DFT results

MgCd3Zn2Te6 (space group Cm) / hybrid DFT (HSE06) / volume 33 Å³ per atom
Y2AuAg3 (space group P4mm) / r²SCAN+SOC (remark: doubtful: it includes the strain energy of another functional's geometry) / energy of formation -0.5 eV per atom
HfTi3As2P2 (space group P3m1), (11-20) surface, 5.3 Å film / DFT (r2SCAN) / mean distance to the nearest neighbour 2.401 Å / distance between the film's outermost nuclei 3.975 Å / shortest distance between two atoms 2.314 Å
Al₂Ga₅PAs₆ (space group I4̄m2, #119), Te incorporated on the As sublattice (site 2 of 3), 1 in every 12 substituted / SOGGA (remark: doubtful: it includes the strain energy of another functional's geometry) / substitution energy 1.1 eV
barium nickel ruthenium germanide BaNiRuGe₂ (space group I4̄m2, #119), Fe incorporated on the Ru sublattice, 1 in every 5 substituted / optB88-vdW (remark: doubtful: it includes the strain energy of another functional's geometry) / substitution energy 0.6 eV
IrPt₄Pd₃ intermetallic (space group C2/m, #12) / DFT (r2SCAN) / density of states within about 0.4 eV of the Fermi level 1.390 states/eV per atom
Ba2ScPbO6 (space group Fm-3m), neutral Sc vacancy, 40-atom cell / vdW-DF2 (remark: doubtful: the average over energy may be far from the value at the Fermi level itself, and can even change the other way) / density of states within about 0.4 eV of the Fermi level 0.896 states/eV per atom
SiSn(110) surface (space group I2₁3, #199), hydrogen-terminated film, 10.1 Å thick / r²SCAN+rVV10 (remark: doubtful: it includes the strain energy of another functional's geometry) / surface energy relative to the bulk and H2 molecules 0.422 J/m²
tantalum molybdenum vanadium sulfide Ta₂MoVS₈ (space group Pmm2, #25), Cl incorporated on the S sublattice (next to 2 Ta and 1 V), x_Cl = 6.25% / HSE06+D3(BJ) / density of states within about 0.4 eV of the Fermi level 0.118 states/eV per atom / spin polarisation near the Fermi level -14.36 % / net spin moment of the cell 3 μB / largest spin moment on one atom 1.427 μB
La₅PSb₄(100) surface (space group I4/mmm, #139), 9.0 Å thick layer / r²SCAN+D4 / surface energy 1.1 J/m²
sodium iron phosphide NaFeP (space group P4/nmm, #129) / PET-OMat-S (machine-learned potential) / volume 16 Å³ per atom
Ta2Nb2CN (space group P3m1) / hybrid DFT (HSE06) / density of states within about 0.2 eV of the Fermi level 0.328 states/eV per atom